Simulation summary

initially bare anatase TiO2(001), after replacing 7.0 O per nm² by 2 F each, 1.28 nm² cell / r²SCAN+rVV10 (remark: the starting surface has a lower form) / number of broken back bonds in the cell 0
initially unpassivated palladium (111) surface with chlorine adsorbed to an areal density of 5.1 atoms/nm², 0.79 nm² cell / r²SCAN+rVV10 (remark: its electronic state is in doubt; r2SCAN+rVV10's magnetism here may be an artefact) / number of broken back bonds in the cell 0